Computed values

formula	symmetry	system	method	result
Ni	Fm-3m	unsupported Ø 0.56 nm nanowire with [111] axial orientation, made, 14 atoms in one repeat length	PBEsol	share of the bulk's bonds lost in the ideal cut (bonds of up to 2.94 Å) 43 %; share of undercoordinated atoms in the ideal cut 100 %
RuSi (ruthenium silicide)	Pm-3m	unsupported Ø 0.96 nm nanowire with [110] axial orientation, made, wire stoichiometry Ru12Si12, 24 atoms in the 1D unit cell	r2SCAN	share of the bulk's bonds lost in the ideal cut (bonds of up to 3.03 Å) 27 %; share of undercoordinated atoms in the ideal cut 75 %
HfSi2 (hafnium silicide)	Cmcm	unsupported Ø 0.82 nm nanowire with [100] axial orientation, made, wire stoichiometry Hf4Si8, 12 atoms in the 1D unit cell	r2SCAN	share of the bulk's bonds lost in the ideal cut (bonds of up to 3.23 Å) 31 %; share of undercoordinated atoms in the ideal cut 83 %
intermetallic AuAl2	Fm-3m	unsupported Ø 0.83 nm nanowire with [100] axial orientation, made, wire stoichiometry Al12Au6, 18 atoms in the 1D unit cell	r2SCAN	share of the bulk's bonds lost in the ideal cut (bonds of up to 3.12 Å) 31 %; share of undercoordinated atoms in the ideal cut 83 %
TaC (tantalum carbide)	Fm-3m	unsupported Ø 0.79 nm nanowire with [110] axial orientation, made, wire stoichiometry Ta7C7, 14 atoms in the 1D unit cell	r2SCAN	share of the bulk's bonds lost in the ideal cut (bonds of up to 2.68 Å) 26 %; share of undercoordinated atoms in the ideal cut 79 %
Ta2Si	I4/mcm	free-standing 0.85 nm diameter [001] nanowire, 18 atoms per repeat, as Ta12Si6	r2SCAN	share of the bulk's bonds lost in the ideal cut (bonds of up to 3.16 Å) 29 %; share of undercoordinated atoms in the ideal cut 78 %
intermetallic Cu2Al3	P-3m1	unsupported Ø 0.62 nm nanowire with [10-10] axial orientation, made, wire stoichiometry Al9Cu6, 15 atoms in the 1D unit cell	r2SCAN	share of the bulk's bonds lost in the ideal cut (bonds of up to 3 Å) 35 %; share of undercoordinated atoms in the ideal cut 93 %
NbP	I41md	free-standing 1.58 nm diameter [110] nanowire, 58 atoms per repeat, as Nb29P29	r2SCAN	share of the bulk's bonds lost in the ideal cut (bonds of up to 3.06 Å) 14 %; share of undercoordinated atoms in the ideal cut 45 %
intermetallic Ru2Al3	I4/mmm	unsupported Ø 0.92 nm nanowire with [100] axial orientation, made, wire stoichiometry Al9Ru6, 15 atoms in the 1D unit cell	r2SCAN	share of the bulk's bonds lost in the ideal cut (bonds of up to 3.18 Å) 28 %; share of undercoordinated atoms in the ideal cut 80 %